When Li3Ge in Fm-3m is calculated with SevenNet-l3i5 (machine-learned potential), the ΔHf is -0.3 eV per atom.
We ran SCAN on Zn3S2Se in P63mc (at 2 GPa) and found that its mean atomic volume is 20 A^3/atom.